First-principles data

According to r2SCAN, the Mg-Tl compound Mg8Tl (space group I4/mmm) has a net spin moment of 0.00 μB/atom.
At the revTPSS level, the Ba-Au compound BaAu5 (space group P6/mmm) shows a net spin moment of 0.00 μB/atom.